Simulation summary

(100)-oriented Sr2MgGa7 surface (P-4m2), SrGa4 termination above SrMgGa3
functional: r²SCAN
WF: 3.81 eV

(101)-oriented ZrVAl surface (Imma), Zr termination above V
functional: r²SCAN
WF: 3.75 eV

(11-21)-oriented ScCo3Si2 surface (P6/mmm), ScCo2Si2 termination above Co
functional: r²SCAN
WF: 4.63 eV

(10-1)-oriented ordered Y2AsTe0.5Se0.5 surface (P2/m), Y2AsTe termination above Y
functional: r²SCAN+rVV10
WF: 3.18 eV